When α-PbF2 (Pnma) is calculated with DFT-r2SCAN, the mean Bader basin volume (Pb) is 20.1 Å³ and the mean Bader basin volume (F) is 13.9 Å³.